Calculated properties

- (11-20) V2NbC2 surface (space group R-3m), 7.5-Å-thick slab: LDA density of states within about 0.2 eV of the Fermi energy 0.669 states/eV per atom, DOS spin polarization near EF 3.83 %, largest atomic spin magnetic moment 0.480 μ_B
- Fe5PtPdNi3 (space group P4mm), (110) surface, 5.5 Å film: PET-OMat-S (machine-learned potential) surface formation energy 2.19 J/m2
- orthorhombic SnPd2, Au on the Sn site (AuSn), substitution level 1/8: r2SCAN density of states within about 0.4 eV of the Fermi energy 0.310 states/eV per atom
- ordered Zr1.5Ti0.5MoN3 (space group P-1), neutral vacant N site (VN) (next to 2 Mo, 1 Ti and 3 Zr), 36-atom simulation cell, with respect to the elemental phases: HSE06 (remark: doubtful: it includes the strain energy of another functional's geometry) formation energy 2.95 eV
- SrPtAgGa2 (space group P4/nmm), (100) surface, 6.6 Å film: HSE12s (remark: doubtful: it includes the strain energy of another functional's geometry) surface formation energy 0.88 J/m2
- Co5Fe2Ge (space group Pbam), Al on the Ge site (AlGe), substitution level 1/4: r2SCAN a-axis lattice constant 4.865 Å, lattice parameter b 9.551 Å, cell parameter along the c axis 3.921 Å, average distance from the dopant site to its 12 nearest neighbors 2.565 Å, per-atom volume change ΔV/V0 0.022 %
- PtIr3Nb4Ca2 (space group Amm2): PBEsol average distance from Pt to its 5 nearest neighbors 2.602 Å
- Pd13Pt3 (space group Amm2), Zn on the Pd site (ZnPd) (site 2 of 7), substitution level 1/26: PET-OMAD-S (machine-learned potential) energy of substitution -1.37 eV
- ordered Hf1.5Zr0.5Co2Zn (space group C2): PET-OMat-S (machine-learned potential) bulk modulus 145 GPa
- (11-20) Ni2BaGe surface (space group R-3m), 8.2-Å-thick slab: r²SCAN+rVV10 work function Φ 2.96 eV
- Al5IrHf (space group P4/mmm), neutral Ir on the Al site (IrAl) (11-fold site), 56-atom simulation cell, with respect to the elemental phases: r2SCAN formation energy -0.35 eV
- CdHgTe2 (space group P3m1), (11-20) surface, 11.5 Å film: HSE03 (remark: doubtful: it includes the strain energy of another functional's geometry) surface formation energy 0.15 J/m2
- Pt8PdAl2 (space group C2/m), (001) surface, 11.9 Å film: TM work function Φ 4.94 eV
- Hf4Zr2C3N3 (space group Pmm2), neutral Hf vacancy (site 4 of 4), 24-atom cell, from the pure elements: PET-OMat-S (machine-learned potential) formation energy 4.82 eV
- CoPtGe, slab cut parallel to the (010) plane, thickness ≈ 9 Å, indices referred to the ordered cell: MS-PBEl density of states within about 0.2 eV of the Fermi energy 0.778 states/eV per atom
- TiV2Cr (space group P4/mmm), neutral Cr-on-Ti antisite, 32-atom cell, from the pure elements: r2SCAN formation energy 0.42 eV
- Y2NiZn (space group Fm-3m): LDA density of states within about 0.4 eV of the Fermi energy 0.718 states/eV per atom, polycrystalline shear modulus in the Voigt-Reuss-Hill approximation 31.77 GPa, polycrystalline Young's modulus (Hill) 84.99 GPa, elastic stiffness c11 132.6 GPa, elastic stiffness c12 64.37 GPa, elastic stiffness c44 30.31 GPa
- Cu4Pt (space group I4/mmm): SG4 (remark: doubtful: it includes the strain energy of another functional's geometry) ΔEf -0.05 eV per atom
- ZnPt2Y (space group P4/mmm), neutral vacant Y site (VY), 32 atoms per supercell: optB88-vdW density of states within about 0.4 eV of the Fermi energy 0.308 states/eV per atom
- TlRbI2 (space group R-3m), Cd on the Tl site (CdTl), substitution level 1/7: LDA calculated width of the largest electronic gap close to EF 1.541 eV, calculated energy gap between occupied and unoccupied states 0.135 eV
- 3R-copper indium oxide, Ge on the O site (GeO), substitution level 1/26: r2SCAN net spin magnetic moment per cell 2 μ_B, largest atomic spin magnetic moment 0.271 μ_B
- Pt5Ni3Si8Ge8 (space group I4/mmm): MACE-MPA-0 (machine-learned potential) transverse elastic wave velocity in the polycrystal 1.923 km s⁻¹, elastic-constant Debye temperature TD 254.1 K
- Co2MoTi3Ge3 (space group Amm2): SevenNet-0 (machine-learned potential) mean atomic volume 14.5 Å³/atom
- wurtzite InAs (space group P63mc), Ti substituting for In, 1 in 18: optPBE-vdW (remark: doubtful: it includes the strain energy of another functional's geometry) energy of substitution -0.18 eV
- wurtzite cadmium(II) telluride (space group P63mc), vanadium on the Cd site, substitution level 1/18: SevenNet-0 (machine-learned potential) energy of substitution 0.92 eV
- K2RuOsO2Cl8 (space group P-1): r²SCAN+D3(BJ) ΔEf -1.25 eV per atom
- YTlSSe (space group P63mc), (11-20) surface, 4.0 Å film: HSE06 calculated minimum vertical band gap 3.371 eV
- ordered Sc0.5Ga0.25Al0.25N (space group Pm), neutral Al on the Sc site (AlSc) (site 1 of 2), 32 atoms per supercell: DD-r²SCANH calculated width of the largest electronic gap close to EF 4.334 eV, calculated energy gap between occupied and unoccupied states 4.334 eV
- Tl2PdBr5Cl (space group I4mm): r2SCAN ΔEf -0.81 eV per atom
- CsNa2Bi (space group Pmmn), Ge substituting for Bi, 25% Ge: r²SCAN+SOC calculated energy gap between occupied and unoccupied states 0.000 eV
- (110) Co4NbTi5 surface (space group P4/mmm), 6.3-Å-thick slab: PBEsol surface formation energy 2.10 J/m2
- (001) aluminum orthovanadate surface (space group C2/m), 18.1-Å-thick slab: r2SCAN calculated bandgap energy 2.47 eV